Relaxed structures from a DFT study of these cases:
- H2O adsorbed on a full inhibitor layer of 1,2,4-triazole (bound by triazole → C2H2N3* + ½ H2; 5.4 per nm²) on bare Cu(111)
- the reaction C2H2N3* + H2O → triazole + OH* at a full inhibitor layer of 1,2,4-triazole (bound by triazole → C2H2N3* + ½ H2; 5.4 per nm²) on bare Cu(111)

They can include metastable forms and reference structures, such as a clean host or a free molecule. Learned potentials proposed many of the starting structures, and made any amorphous part.

A slab (C16Cu108H18N24O), relaxed in r2SCAN+rVV10 with the first 54 atoms held:
167
Lattice="13.0813 0 0 -6.5407 11.3288 0 0 0 25" pbc="T T F"
Cu 2.907 0 6
Cu 7.267 0 6
Cu 11.628 0 6
Cu 0.727 1.259 6
Cu 5.087 1.259 6
Cu 9.448 1.259 6
Cu -1.454 2.518 6
Cu 2.907 2.518 6
Cu 7.267 2.518 6
Cu 0.727 3.776 6
Cu 5.087 3.776 6
Cu 9.448 3.776 6
Cu -1.454 5.035 6
Cu 2.907 5.035 6
Cu 7.267 5.035 6
Cu -3.634 6.294 6
Cu 0.727 6.294 6
Cu 5.087 6.294 6
Cu -1.454 7.553 6
Cu 2.907 7.553 6
Cu 7.267 7.553 6
Cu -3.634 8.811 6
Cu 0.727 8.811 6
Cu 5.087 8.811 6
Cu -5.814 10.07 6
Cu -1.453 10.07 6
Cu 2.907 10.07 6
Cu 1.454 0 8.056
Cu 5.814 0 8.056
Cu 10.174 0 8.056
Cu -0.727 1.259 8.056
Cu 3.634 1.259 8.056
Cu 7.994 1.259 8.056
Cu 1.454 2.518 8.056
Cu 5.814 2.518 8.056
Cu 10.174 2.518 8.056
Cu -0.727 3.776 8.056
Cu 3.634 3.776 8.056
Cu 7.994 3.776 8.056
Cu -2.907 5.035 8.056
Cu 1.454 5.035 8.056
Cu 5.814 5.035 8.056
Cu -0.727 6.294 8.056
Cu 3.634 6.294 8.056
Cu 7.994 6.294 8.056
Cu -2.907 7.553 8.056
Cu 1.454 7.553 8.056
Cu 5.814 7.553 8.056
Cu -5.087 8.811 8.056
Cu -0.727 8.811 8.056
Cu 3.634 8.811 8.056
Cu -2.907 10.07 8.056
Cu 1.454 10.07 8.056
Cu 5.814 10.07 8.056
Cu -0.004 0.006 10.061
Cu 6.526 1.247 10.06
Cu 2.165 1.253 10.122
Cu 10.867 1.272 10.109
Cu -0.023 2.505 10.148
Cu 4.337 2.531 10.101
Cu 2.166 3.743 10.094
Cu 6.519 3.737 10.127
Cu -0.031 5.016 10.102
Cu 4.391 5.036 10.108
Cu 8.741 5.019 10.102
Cu 2.171 6.285 10.084
Cu 6.544 6.273 10.071
Cu 4.351 7.538 10.142
Cu 8.722 7.528 10.148
Cu -2.186 8.793 10.145
Cu 2.158 8.773 10.107
Cu 6.523 8.774 10.082
Cu -4.366 10.043 10.056
Cu -0.018 10.025 10.149
Cu 4.358 10.048 10.079
Cu -2.186 11.291 10.074
Cu 2.168 11.323 10.064
Cu 8.704 2.503 10.151
Cu 10.879 3.754 10.179
Cu -2.184 6.276 10.154
Cu -0.002 7.527 10.164
Cu 11.621 0.004 12.042
Cu 5.043 1.242 12.02
Cu 2.961 5.012 12.025
Cu 7.268 4.995 12.046
Cu 2.89 10.064 12.035
Cu 7.239 10.054 12.016
Cu 0.769 3.754 12.119
Cu 0.77 6.234 12.138
Cu 7.242 7.508 12.12
Cu -3.725 8.806 12.145
Cu -3.65 11.29 12.059
Cu 0.704 11.321 12.051
Cu 0.762 1.185 12.175
Cu 9.465 1.175 12.186
Cu 2.892 2.445 12.19
Cu 7.157 2.493 12.162
Cu 11.585 2.498 12.222
Cu 9.361 3.704 12.217
Cu 5.091 3.82 12.229
Cu -1.523 4.993 12.195
Cu 5.138 6.279 12.184
Cu 9.427 6.325 12.207
Cu 2.946 7.492 12.165
Cu -1.452 7.57 12.162
Cu 0.726 8.845 12.244
Cu 5.041 8.938 12.155
Cu -1.43 10.127 12.231
N 0.593 5.04 13.809
N 7.394 1.623 13.924
N 5.98 7.162 13.87
N -3.471 9.563 13.929
N 8.625 0.999 13.988
N 0.115 1.148 14.029
N 12.003 1.835 14.048
N 2.451 7.727 14.042
N 5.496 8.452 14.001
N 3.486 2.618 14.071
N 4.467 3.585 14.11
N 9.023 4.381 14.069
N -0.76 4.897 14.097
N 9.338 5.72 14.1
N -2.255 10.195 14.064
O -1.446 7.557 14.229
N 1.356 8.553 14.151
H -1.384 6.601 14.418
H -0.583 7.915 14.495
C 1.234 4.772 14.964
H 2.309 4.815 15.046
C 6.784 1.331 15.074
C 6.371 6.809 15.107
C 8.645 0.374 15.168
C 0.23 0.592 15.237
C -3.963 9.444 15.164
C 11.508 1.646 15.272
H 5.8 1.695 15.321
C 3.206 2.334 15.346
C 8.817 4.034 15.346
H 6.826 5.855 15.316
C 2.844 7.475 15.289
C 5.624 8.759 15.285
C 4.684 3.815 15.409
C -0.802 4.56 15.387
C 9.318 6.068 15.389
H -4.912 8.972 15.371
C -2.118 10.406 15.376
H 3.687 6.84 15.517
C 1.189 8.736 15.472
H 2.945 11.113 15.503
H -5.472 11.306 15.522
H 2.462 1.614 15.637
H 10.582 2.089 15.594
H 8.538 3.039 15.651
H -3.536 7.065 15.73
H 5.322 9.711 15.698
H 5.411 4.522 15.771
H -1.253 10.881 15.81
N 7.528 0.565 15.878
H -1.726 4.403 15.92
H 0.42 9.371 15.883
N 12.283 0.879 16.043
N 0.41 4.475 15.958
N 6.166 7.761 16.01
N -3.155 9.956 16.093
N 3.928 3.056 16.209
N 8.996 5.049 16.196
N 2.088 8.081 16.209

A slab (C16Cu108H16N24), relaxed in r2SCAN+rVV10 with the first 54 atoms held:
164
Lattice="13.0813 0 0 -6.5407 11.3288 0 0 0 25" pbc="T T F"
Cu 2.907 0 6
Cu 7.267 0 6
Cu 11.628 0 6
Cu 0.727 1.259 6
Cu 5.087 1.259 6
Cu 9.448 1.259 6
Cu -1.454 2.518 6
Cu 2.907 2.518 6
Cu 7.267 2.518 6
Cu 0.727 3.776 6
Cu 5.087 3.776 6
Cu 9.448 3.776 6
Cu -1.454 5.035 6
Cu 2.907 5.035 6
Cu 7.267 5.035 6
Cu -3.634 6.294 6
Cu 0.727 6.294 6
Cu 5.087 6.294 6
Cu -1.454 7.553 6
Cu 2.907 7.553 6
Cu 7.267 7.553 6
Cu -3.634 8.811 6
Cu 0.727 8.811 6
Cu 5.087 8.811 6
Cu -5.814 10.07 6
Cu -1.453 10.07 6
Cu 2.907 10.07 6
Cu 1.454 0 8.056
Cu 5.814 0 8.056
Cu 10.174 0 8.056
Cu -0.727 1.259 8.056
Cu 3.634 1.259 8.056
Cu 7.994 1.259 8.056
Cu 1.454 2.518 8.056
Cu 5.814 2.518 8.056
Cu 10.174 2.518 8.056
Cu -0.727 3.776 8.056
Cu 3.634 3.776 8.056
Cu 7.994 3.776 8.056
Cu -2.907 5.035 8.056
Cu 1.454 5.035 8.056
Cu 5.814 5.035 8.056
Cu -0.727 6.294 8.056
Cu 3.634 6.294 8.056
Cu 7.994 6.294 8.056
Cu -2.907 7.553 8.056
Cu 1.454 7.553 8.056
Cu 5.814 7.553 8.056
Cu -5.087 8.811 8.056
Cu -0.727 8.811 8.056
Cu 3.634 8.811 8.056
Cu -2.907 10.07 8.056
Cu 1.454 10.07 8.056
Cu 5.814 10.07 8.056
Cu 8.704 0.003 10.091
Cu 2.155 1.249 10.129
Cu 6.523 1.25 10.053
Cu 10.883 1.269 10.115
Cu 4.344 2.526 10.097
Cu 8.715 2.503 10.131
Cu 2.172 3.729 10.114
Cu 6.529 3.755 10.146
Cu 0.011 5.002 10.104
Cu 4.368 5.022 10.092
Cu 8.726 5.03 10.105
Cu -2.183 6.279 10.095
Cu 2.169 6.276 10.093
Cu 6.562 6.253 10.111
Cu 4.347 7.544 10.118
Cu 0.015 7.552 10.09
Cu -2.207 8.818 10.105
Cu 2.165 8.784 10.112
Cu 6.523 8.753 10.096
Cu -4.381 10.032 10.067
Cu 4.359 10.051 10.091
Cu -2.185 11.287 10.083
Cu 6.534 11.319 10.069
Cu -0.01 2.496 10.152
Cu -2.181 3.781 10.164
Cu 8.709 7.534 10.156
Cu -0.02 10.044 10.173
Cu 5.031 1.216 12.019
Cu -1.437 7.623 12.028
Cu 7.245 10.011 12.035
Cu 7.22 0.014 12.103
Cu 7.184 2.461 12.124
Cu 2.923 4.997 12.056
Cu 0.715 6.342 12.107
Cu 5.119 6.267 12.097
Cu 2.956 7.458 12.148
Cu 2.888 10.077 12.058
Cu -3.657 11.26 12.052
Cu 5.092 11.314 12.068
Cu 0.736 1.131 12.21
Cu 9.519 1.211 12.202
Cu 2.906 2.385 12.201
Cu 11.587 2.582 12.186
Cu 0.815 3.679 12.168
Cu 5.084 3.819 12.2
Cu 9.421 3.751 12.154
Cu 7.295 4.951 12.178
Cu -1.411 5.09 12.172
Cu -3.543 6.344 12.163
Cu 7.258 7.456 12.191
Cu -3.7 8.8 12.17
Cu 0.721 8.876 12.24
Cu 5.028 8.887 12.155
Cu -1.454 10.091 12.302
N 7.42 1.384 13.802
N -0.146 5.525 13.788
N 8.484 4.632 13.9
N -0.106 1.122 14.011
N -1.135 2.038 14.028
N 0.657 4.415 14.007
N 9.247 5.781 14.031
N 6.384 7.503 14.009
N 2.367 7.591 13.998
N 5.601 8.639 14.011
N -3.37 9.259 14.036
N 8.749 1.102 14.057
N 3.592 2.533 14.058
N 4.505 3.563 14.081
N 1.421 8.593 14.076
N -2.123 9.823 14.197
C 6.769 1.151 14.954
C -0.364 6.054 15.009
H 5.706 1.303 15.053
H -0.921 6.969 15.139
C 8.366 4.146 15.152
C -3.966 9.329 15.227
C 8.784 0.711 15.328
C 0.078 0.771 15.29
C 3.396 2.198 15.337
C 11.611 2.184 15.307
C 0.834 4.366 15.321
C 9.52 5.887 15.325
C 6.481 7.144 15.296
C 2.722 7.325 15.256
C 5.309 8.88 15.288
H 7.802 3.258 15.385
C 4.764 3.783 15.372
C 1.3 8.853 15.382
H -4.961 8.953 15.405
H 3.45 6.567 15.506
C -2.069 10.175 15.487
H 0.815 0.041 15.594
H 2.736 1.398 15.636
H 10.84 2.865 15.636
H 7.045 6.287 15.627
H 4.697 9.712 15.6
H 5.446 4.549 15.708
H -3.007 6.709 15.746
H 9.695 0.418 15.829
H 1.413 3.599 15.809
H 0.636 9.607 15.767
N 7.577 0.737 15.924
H -1.208 10.637 15.941
N 0.211 5.363 15.978
N -0.746 1.406 16.126
N 8.992 4.891 16.057
N 5.838 7.975 16.121
N 2.091 8.094 16.145
N 4.099 2.954 16.186
N -3.189 9.886 16.161

A slab (C14Cu108H15N21O), relaxed in r2SCAN+rVV10 with the first 54 atoms held:
159
Lattice="13.0813 0 0 -6.5407 11.3288 0 0 0 25" pbc="T T F"
Cu 2.907 0 6
Cu 7.267 0 6
Cu 11.628 0 6
Cu 0.727 1.259 6
Cu 5.087 1.259 6
Cu 9.448 1.259 6
Cu -1.454 2.518 6
Cu 2.907 2.518 6
Cu 7.267 2.518 6
Cu 0.727 3.776 6
Cu 5.087 3.776 6
Cu 9.448 3.776 6
Cu -1.454 5.035 6
Cu 2.907 5.035 6
Cu 7.267 5.035 6
Cu -3.634 6.294 6
Cu 0.727 6.294 6
Cu 5.087 6.294 6
Cu -1.454 7.553 6
Cu 2.907 7.553 6
Cu 7.267 7.553 6
Cu -3.634 8.811 6
Cu 0.727 8.811 6
Cu 5.087 8.811 6
Cu -5.814 10.07 6
Cu -1.453 10.07 6
Cu 2.907 10.07 6
Cu 1.454 0 8.056
Cu 5.814 0 8.056
Cu 10.174 0 8.056
Cu -0.727 1.259 8.056
Cu 3.634 1.259 8.056
Cu 7.994 1.259 8.056
Cu 1.454 2.518 8.056
Cu 5.814 2.518 8.056
Cu 10.174 2.518 8.056
Cu -0.727 3.776 8.056
Cu 3.634 3.776 8.056
Cu 7.994 3.776 8.056
Cu -2.907 5.035 8.056
Cu 1.454 5.035 8.056
Cu 5.814 5.035 8.056
Cu -0.727 6.294 8.056
Cu 3.634 6.294 8.056
Cu 7.994 6.294 8.056
Cu -2.907 7.553 8.056
Cu 1.454 7.553 8.056
Cu 5.814 7.553 8.056
Cu -5.087 8.811 8.056
Cu -0.727 8.811 8.056
Cu 3.634 8.811 8.056
Cu -2.907 10.07 8.056
Cu 1.454 10.07 8.056
Cu 5.814 10.07 8.056
Cu 10.896 1.248 10.142
Cu 2.16 1.253 10.127
Cu 6.54 1.263 10.084
Cu 4.335 2.523 10.104
Cu 8.713 2.49 10.135
Cu 2.158 3.739 10.134
Cu 10.892 3.764 10.121
Cu -0.006 5.009 10.102
Cu 4.359 5.015 10.067
Cu 8.712 5.022 10.082
Cu -2.202 6.28 10.083
Cu 2.181 6.28 10.09
Cu 6.554 6.267 10.087
Cu 0.001 7.543 10.1
Cu 4.332 7.563 10.128
Cu -2.2 8.824 10.117
Cu 2.159 8.782 10.112
Cu 6.517 8.764 10.099
Cu -4.363 10.034 10.074
Cu -0.014 10.038 10.136
Cu 4.382 10.058 10.14
Cu -2.178 11.309 10.073
Cu 2.185 11.317 10.069
Cu 6.531 11.319 10.068
Cu -0.008 2.512 10.159
Cu 6.527 3.751 10.153
Cu 8.716 7.546 10.155
Cu 5.068 1.242 12.043
Cu 5.094 6.277 12.042
Cu 7.288 10.012 12.021
Cu 9.415 3.738 12.109
Cu 2.93 5.019 12.063
Cu 7.231 5.005 12.146
Cu -1.491 5.101 12.113
Cu 0.743 6.295 12.082
Cu -1.462 7.572 12.052
Cu 2.901 10.043 12.061
Cu -3.648 11.272 12.056
Cu 0.731 11.32 12.061
Cu 0.729 1.171 12.168
Cu 9.477 1.179 12.175
Cu 2.872 2.393 12.214
Cu 7.178 2.493 12.213
Cu 11.575 2.6 12.164
Cu 0.785 3.773 12.23
Cu 5.065 3.821 12.179
Cu -3.617 6.309 12.159
Cu 2.939 7.478 12.2
Cu 7.263 7.489 12.154
Cu -3.666 8.767 12.242
Cu 0.687 8.837 12.223
Cu 5.05 8.831 12.24
Cu -1.43 10.12 12.202
Cu 5.128 11.271 12.17
O 8.706 4.971 13.525
N -0.461 0.827 13.839
N -0.842 5.203 13.934
N 8.749 1.172 14.001
N 11.88 1.984 14.005
N 4.356 3.747 14.024
N 0.403 4.612 14.022
N 2.281 7.598 14.044
N 6.676 7.581 14.022
N 7.619 1.958 14.073
N 3.452 2.71 14.081
N 1.215 8.475 14.084
N 5.681 8.528 14.109
N -3.226 9.287 14.108
N -2.088 10.061 14.05
H 8.67 4.597 14.413
C -0.091 0.462 15.086
C -1.105 5.688 15.149
C 8.895 0.634 15.215
C -1.992 10.655 15.243
C 7.182 1.833 15.33
C -1.226 2.21 15.309
C 4.599 4.084 15.293
C 0.779 4.785 15.296
C 6.904 7.178 15.272
C 2.637 7.409 15.317
C -3.717 9.475 15.337
H -6.022 10.921 15.273
C 3.24 2.487 15.379
H -2.016 6.227 15.368
C 5.404 8.634 15.41
C 1.032 8.751 15.378
H 7.653 6.439 15.512
H -1.183 11.326 15.493
H 3.17 11.298 15.459
H 5.277 4.881 15.563
H 3.443 6.751 15.604
H 2.572 1.719 15.742
H 6.301 2.338 15.697
H -1.733 3.056 15.747
H 1.717 4.424 15.686
H -4.61 8.984 15.692
H 0.261 9.418 15.729
H 4.654 9.305 15.799
N -0.547 1.288 16.018
N -0.131 5.439 16.026
N 7.948 1.023 16.072
N -2.979 10.312 16.074
N 3.932 3.323 16.168
N 6.14 7.811 16.17
N 1.897 8.115 16.174
